First-principles data

tetragonal CuAlSe₂(110)/rhombohedral RbTbSe₂(101̄1) junction by r2SCAN+rVV10 with HSE06 band edges (remark: 4f levels left out) → valence-band offset (CuAlSe₂ minus RbTbSe₂) -0.276 eV, conduction-band offset (CuAlSe₂ minus RbTbSe₂) -0.505 eV
Pm-3m SrMg(110) on F-43m ZnTe(110) by r2SCAN+rVV10 with HSE06 band edges (remark: this method failed a lab check: a barrier's change between two metals on one substrate) → n-SBH 0.965 eV, p-SBH 1.07 eV